Computed values

Within AM05, RhCu$_{2}$Ag$_{2}$ in No. 12 is found to have a V/N of 13.9 Å³ per atom.
V$_{6}$IrAl in No. 200 was studied in MS-B86bl, where its mean density of states in a window of roughly ±0.2 eV centred on E$_{F}$ equals 0.881 states/eV per atom.
Within DFT-HSE06, YSF in Pnma is found to have a calculated minimum direct band gap of 3.993 eV.
Ti$_{2}$Cu in No. 69 was studied in AM05, where its mean density of states in a window of roughly ±0.4 eV centred on E$_{F}$ equals 0.807 states/eV per atom.
Sc$_{2}$PBi in No. 194 (+0.5% biaxial strain in the (11-20) plane) was studied in PET-OMAD-S (machine-learned potential), where its V/N equals 21.8 Å³ per atom.
Ba$_{6}$SrCa$_{2}$Zn$_{3}$ in No. 35 (+3% biaxial strain in the (001) plane) was studied in r2SCAN+rVV10, where its V/N equals 44.5 Å³ per atom.
CdZn$_{6}$O$_{7}$ in No. 160 was studied in DFT-HSE06, where its calculated minimum direct band gap equals 1.642 eV.
Ir$_{6}$Pb$_{5}$Ge in No. 155 was studied in SevenNet-0 (machine-learned potential), where its arithmetic mean of the Voigt and Reuss shear moduli equals 20.48 GPa, its VRH Young's modulus equals 58.05 GPa, its max. Γ phonon freq. (computed cell) equals 217.0 cm⁻¹, its ΔE$_{mix}$ vs. P63/mmc IrPb and P63/mmc IrGe equals 7.549 meV atom⁻¹, its isotropic Poisson ratio (VRH) equals 0.417 and its polycrystalline longitudinal elastic wave velocity v$_{l}$ equals 3.096 km/s.